Simulation summary

Compound & Symmetry & System & Functional & Remark & Result & expt. \\
\hline
Sr4PdBi8 & Pmm2 & - & r2SCAN+rVV10 & - & calculated density 8.51 g cm⁻³; formation energy with respect to competing phases 26 meV atom⁻¹; E$_{coh}$ per atom 3.19 eV atom⁻¹; DOS at the Fermi level 0.35 per eV per atom & - \\
beta-hafnium molybdate & C2/c & (110) surface & r2SCAN+rVV10 & - & IE (semilocal DFT) 9.90 eV; E$_{vac}$ − E$_{CBM}$ (semilocal DFT) 6.59 eV & - \\
orthorhombic beryllium silicon nitride & - & - & HSE06 & - & calculated minimum direct band gap 6.66 eV; calculated density 3.26 g cm⁻³; formation energy with respect to competing phases -140 meV atom⁻¹ & density = 3.24 g/cm³ (298 K, X-ray) \\
Mg$_{2}$Zr & C2/m & - & r²SCAN & - & lowest antisite pair formation energy 0.82 eV & - \\
Ba2Sr6Ag & Fm-3m & - & r2SCAN+rVV10 & - & shear modulus μ 6 GPa; tensile modulus 15 GPa & - \\
Fe2Co3Si & P-3m1 & (01-12) surface, slab: large & r²SCAN & - & H$_{2}$O adsorption energy using the regularized-restored SCAN (r²SCAN) functional -0.56 eV; NH$_{3}$ adsorption energy using the regularized-restored SCAN (r²SCAN) functional -0.91 eV; adsorption energy of H$_{2}$O relative to that of NH$_{3}$ at the r²SCAN level 0.353 eV & - \\
VSe2Br2 & P-1 & - & r2SCAN+rVV10 & - & calculated density 4.87 g cm⁻³; E$_{coh}$ per atom 3.39 eV atom⁻¹ & - \\
D03 Fe3Co & Fm-3m & interstitial F & r²SCAN & - & excess volume of the cell with one added F atom over the pristine cell 15.5 Å³; change in the cell's net magnetic moment due to a single fluorine interstitial 1.76 μ_B & - \\
Nb7Ni6 & R-3m & - & r²SCAN & the magnetic order is undecided & net magnetization 0.10 μ_B/atom & - \\
SmCrTeO6 & P-31c & (10-12) surface & HSE06, as a correction to r2SCAN+U+rVV10 & 4f levels left out & ionization energy I from DFT-HSE06 7.55 eV; HSE06 electron affinity of the most stable surface 3.06 eV & - \\
Ba$_{3}$SrNb$_{2}$O$_{9}$ & P6$_{3}$/m & (0001) surface & r²SCAN & - & IE (semilocal DFT) 3.57 eV; E$_{vac}$ − E$_{CBM}$ (semilocal DFT) -0.69 eV & - \\
ScTi$_{2}$N & Cmmm & - & r²SCAN & - & shear modulus μ 74 GPa; tensile modulus 187 GPa & - \\
ordered Hg$_{0.5}$Cd$_{0.5}$Te$_{0.5}$Se$_{0.5}$ & R3m & selenium vacancy defect & the study of a defect in HSE06 (with r2SCAN+rVV10's lattice and size correction) & - & ΔE between deepest V$_{anion}$ level and nearest band edge (HSE06) 0.15 eV; depth of the defect donor level from the conduction band edge (HSE06 hybrid functional) 0.15 eV & - \\
pseudobrookite ferric titanate & - & (011) surface & r2SCAN+U+rVV10 & - & E$_{vac}$ − E$_{CBM}$ (semilocal DFT) 3.90 eV; IE (semilocal DFT) 6.49 eV & - \\
Ca3SnTe4 & R-3m & - & r2SCANh & - & calculated bandgap 2.04 eV & - \\
Zr$_{2}$TaC$_{3}$ & I4/mmm & - & PBEsol & - & bulk modulus B$_{0}$ 269 GPa & - \\
LiBiSiO4 & Pnma & (011) surface & r²SCAN & - & γ$_{surf}$ 0.52 J/m^2 & - \\
In5As3Se3 & Pmm2 & (132) surface & r²SCAN & - & γ$_{surf}$ 0.51 J/m^2 & - \\
hafnium tritelluride & P2$_{1}$/m & (102) surface & r2SCAN+D4 & perhaps lowered by a distortion & γ$_{surf}$ 0.24 J/m^2 & - \\
Mg$_{2}$Ni$_{2}$Ta$_{2}$O$_{9}$ & P$\bar{3}$c1 & - & r2SCAN+U & - & bulk modulus B$_{0}$ 179 GPa & - \\
BiZr$_{4}$Te$_{3}$ & Pmmn & - & r2SCAN+D4 & - & bulk modulus B$_{0}$ 45 GPa & - \\
Ti2Si2O7 & C2/m & - & HSE06 & - & calculated minimum direct band gap 3.18 eV; calculated density 3.62 g cm⁻³; formation energy with respect to competing phases 22 meV atom⁻¹ & - \\
Ag$_{2}$HgSnTeSe$_{3}$ & P1 & (010) surface & r²SCAN & - & γ$_{surf}$ 0.24 J/m^2 & - \\
Pd$_{15}$SnB$_{8}$ & Cm & - & r²SCAN & - & bulk modulus B$_{0}$ 169 GPa & - \\
Mg$_{2}$ZnS$_{3}$ & Cc & gold replacing zinc & r2SCAN, against HSE06's band edges & - & donor level below the CBM 3.49 eV; acceptor CTL w.r.t. VBM 1.64 eV; depth of the deepest CTL from the closest band edge 1.64 eV & - \\
SbPO2F6 & P-1 & (101) surface & r2SCAN+rVV10 & - & valence band maximum below the vacuum level 10.24 eV & - \\
Ni$_{5}$Pd$_{7}$ & C2/m & - & r²SCAN & - & shear modulus μ 64 GPa; tensile modulus 171 GPa & - \\
NbIr$_{5}$ & Cmmm & - & r²SCAN & - & shear modulus μ 209 GPa; tensile modulus 521 GPa & - \\
Mg2Al2Ti5O15 & C2/m & neutral O vacancy, O-rich & r²SCAN & - & ΔE$_{f}$ 3.20 eV & - \\
ZrCoGa & Imma & - & r²SCAN & - & net magnetization 0.00 μ_B/atom & - \\
niobium ditelluride & P$\bar{6}$m2 & - & rev-vdW-DF2 & - & net magnetization 0.00 μ_B/atom & - \\
tetragonal LaPt$_{2}$Ge$_{2}$ & - & (112) surface & r2SCAN+rVV10 & - & γ$_{surf}$ 1.30 J/m^2 & - \\